formula  case  method  remark  Em for migration 10 Å away from the lowest-energy site [eV]
Ru atom inserted into amorphous LaAlO3  charge +2, mean over cells  r²SCAN+rVV10 on r²SCAN geometries  not checked against measurements; a learned potential made the glass; a lower path may be missing  3.39
an extra Mg atom in amorphous SiBCN with 8% H  charge 0, mean over cells  r²SCAN+rVV10 on r²SCAN geometries  not checked against measurements; the glass is a bond-switching model; the guest binds to a flaw of the glass in some cells  3.10
an extra Cu atom in amorphous Si2N2O  charge 0, mean over cells  PBEsol on r²SCAN geometries  not checked against measurements; a learned potential made the glass; charge or spin leaves the guest in some cells; an electronic state is unsure; the guest binds to a flaw of the glass in some cells  1.78
Mg atom inserted into amorphous GeO2  charge +2, mean over cells  r²SCAN+rVV10 on r²SCAN geometries  not checked against measurements; a learned potential made the glass  1.44
lead interstitial in methylated silica glass (SiCOH) with two methyls per three silicon atoms  charge +1, mean over cells  DD-PBE0 on r²SCAN geometries  not checked against measurements; the glass is a bond-switching model  0.83
Li atom inserted into amorphous La2O3  charge +1, mean over cells  r²SCAN+rVV10 on r²SCAN geometries  not checked against measurements; a learned potential made the glass  1.76
Na atom inserted into amorphous ZrO2  charge +1, mean over cells  DD-PBE0 on r²SCAN geometries  not checked against measurements; a learned potential made the glass; a lower path may be missing  3.03
an extra Na atom in amorphous MgAl2O4  charge +1, mean over cells  PBEsol on r²SCAN geometries  not checked against measurements; a learned potential made the glass  2.39
an extra Rb atom in hydrogenated amorphous silicon carbonitride (SiCN:H) with 39% H  charge +1, mean over cells  PBEsol on r²SCAN geometries  not checked against measurements; the glass is a bond-switching model  0.76
interstitial K in a-C:H (36 at.% H)  charge +1, mean over cells  r²SCAN+rVV10 on r²SCAN geometries  not checked against measurements; the glass is a bond-switching model; a lower path may be missing  1.46
Na atom inserted into amorphous In2O3  charge +1, mean over cells  PBEsol on r²SCAN geometries  not checked against measurements; a learned potential made the glass  2.02
Rh atom inserted into amorphous SiO2  charge +1, mean over cells  r²SCAN+rVV10 on r²SCAN geometries  the same calculation in r2SCAN missed its lab check; a learned potential made the glass  0.69